freestanding polar orthorhombic (Pmn2_1) HfO₂ (101) slab with 6 cation layers, indexed on a 3.4 × 5.1 × 3.8 Å cell, 1 H₂O adsorbed on each face per 26 Å² cell, faces labelled by the as-cut polarization | HSE06 on r2SCAN+rVV10 geometries (remark: not checked against measurements; the film left that phase as it relaxed, and what it became depends on the search) | excess energy per surface area (mean of both faces, relative to the crystal and free H2O at 0 K): 0.265 J/m² | energy relative to the bulk monoclinic (P21/c) phase and free H2O at 0 K: 207.7 meV per cation